First-principles data

crystal  system  functional  remark  diffuse scattering fraction 1 - p (0 for specular scattering)  (ρ_film − ρ_0)·t/2 for a thick film with two identical surfaces, averaged over current directions [μΩ cm nm]  one surface's contribution to (ρ − ρ_0)d in a thick film with current along [001] [μΩ cm nm]  one surface's contribution to (ρ − ρ_0)d in a thick film with current along [1-10] [μΩ cm nm]
CsCl-type NiAl(110) with an ordered adlayer of one O atom per primitive surface cell  primitive surface unit cell  PBEsol + Boltzmann transport  the same calculation in r2SCAN missed its lab check on pure metals; the layer's order was imposed; the layer has no moiré or disorder to scatter from  0.810  11.15  6.00  16.27